First-principles data

LDA run on Ni₈ZnSi₂ (001) surface (Immm, orthorhombic), 15.8 Å thick film finished: density of states N(E) averaged over approximately E_F ± 0.2 eV = 0.937 states/eV per atom
HSE06 run on AsO2, Br substituting for O (site 1 of 3) in a sheet, 1 in 16 (remark: doubtful: it includes the strain energy of another functional's geometry) finished: substitution energy E_sub = 1.3 eV
HSE06 run on KLaIn₂Cl₆ (R3, rhombohedral), neutral point defect v_Cl (site 2 of 2), cell size N_atoms = 30 finished: calculated widest band gap in the vicinity of the Fermi level = 2.470 eV, calculated energy gap between occupied and unoccupied states = 1.032 eV, total spin magnetic moment of the cell = 1 μ_B, largest on-site spin moment = 0.146 μ_B
HSE06 run on BeZn₁₇Te₁₈ (R3m, rhombohedral) finished: lattice parameter along the a axis = 12.95 Å, cell parameter along the c axis = 21.29 Å
HSE06 run on Ag₃Te (0001) surface (P6₃/mmc, hexagonal), 4.7 Å thick film finished: calculated E_g^dir = 0.830 eV
PBEsol run on TaMoCuAl₈ (Cm, monoclinic), neutral point defect Cu_Al (next to 8 Al, 1 Mo and 3 Ta), cell size N_atoms = 33 finished: density of states N(E) averaged over approximately E_F ± 0.4 eV = 0.287 states/eV per atom
PBEsol run on Sc₃GeN (100) surface (P4/mbm, tetragonal), 6.1 Å thick film finished: γ_surf = 1.5 J/m²
rev-vdW-DF2 run on vysotskite (PdS) (P4₂/m, tetragonal), point defect Mg_Pd (site 2 of 3), site fraction 1/16 (remark: doubtful: it includes the strain energy of another functional's geometry) finished: substitution energy E_sub = -1.5 eV
PBEsol run on ordered Sr₀.₅Ca₀.₅AuZn (112̄0) surface (P3̄m1, trigonal), 9.0 Å thick film finished: density of states N(E) averaged over approximately E_F ± 0.2 eV = 0.581 states/eV per atom
PET-OMat-S (machine-learned potential) run on Au₅Ag₄Ge (P4/mmm, tetragonal) finished: volume per atom = 18 A^3/atom
HSE06 run on Hf₅In₃ (110) surface (P4/mmm, tetragonal), 8.7 Å thick film finished: work function φ = 3.9 eV
r²SCAN+rVV10 run on TaWSSe3 (P3m1), neutral Ta vacancy (next to 6 Se), 36-atom cell finished: mean outward relaxation of the nearest neighbours around the defect = -0.056 Å, maximum change in position of a host atom = 0.069 Å
PBEsol run on Ca₆PdSb₂ (P6̄2m, hexagonal), point defect Bi_Sb, site fraction 1/6 finished: substitution energy E_sub = 0.3 eV
PBEsol run on ZnP₂ (Pna2₁, orthorhombic) finished: calculated bandgap energy = 1.3 eV; vs experimental value: ZnP2 (β): band gap 1.6 eV (single crystal, direct, forbidden transition, E perpendicular to c, optical absorption)
HSE12 run on Hf2FeCu (P4/mmm), (110) surface, 8.8 Å film finished: calculated bandgap energy = 0.0 eV
r²SCAN+D4 run on ordered Mg₀.₂₅Hg₀.₂₅Zn₀.₅Se₀.₅S₀.₅ (Cm, monoclinic) finished: electron effective mass m* = 0.15 m0